Compound	Space group	System	Theory	Remark	Result
monoclinic HfO₂	-	Bᵢ defect, charge -2, spin 1/2, about C1 symmetry, nucleus: Hf with 7 O at 2.12 to 2.34 Å and 1 B at 2.26 Å, 2.26 Å from the atom with the most spin	r²SCAN on HSE06 geometries	this charge is never the stable one	net spin on the atom (in its Voronoi cell) 0.037 electrons
diamond cubic Si	Fd-3m	interstitial Sc, charge +1, spin 1, about C3v symmetry, nucleus: Si with 4 Si at 2.35 to 2.36 Å, 4.53 Å from the atom with the most spin, mean of 6 alike	HSE06	the ground state is unsure	net spin on the atom (in its Voronoi cell) 0.011 electrons; net s spin on the atom (in its PAW sphere) 0.003 electrons; net d spin on the atom (in its PAW sphere) 0.001 electrons
3C-SiC	F-43m	V_Si defect, 3C polytype, charge -1, spin 3/2, about Td symmetry, nucleus: Si with 4 C at 1.83 to 1.91 Å, 1.83 Å from the atom with the most spin, mean of 12 alike	DD-PBE0 on HSE06 geometries	-	net spin on the atom (in its Voronoi cell) 0.009 electrons
low quartz (SiO₂)	-	C_O-Sn_Si associate, charge +1, spin 1/2, about C1 symmetry, nucleus: Sn with 2 O at 1.97 to 2.30 Å, part of the defect, 3.03 Å from the atom with the most spin	PBEsol on HSE06 geometries	this charge is never the stable one	net spin on the atom (in its Voronoi cell) 0.032 electrons